Simulation summary

According to BLYP, ZrO2 (space group P42/nmc) (-3.6% biaxial strain in the (110) plane, other dimensions held) (remark: doubtful) has a reciprocal of the direction-averaged inverse hole effective mass of 1.087 m0.

According to vdW-DF-cx, tetragonal ZrHfPb2O6 (space group P4/mmm, #123) (remark: doubtful) has a reciprocal of the direction-averaged inverse hole effective mass of 1.614 m0.

At the PBEsol level, rhombohedral NbTaLi2O6 (space group R-3, #148) (+2% uniaxial deformation along [1-100]) (remark: doubtful) shows a reciprocal of the direction-averaged inverse hole effective mass of 1.855 m0.

At the PBEsol level, hexagonal ZrSiC2 (space group P63mc, #186) shows a reciprocal of the direction-averaged inverse hole effective mass of 0.203 m0.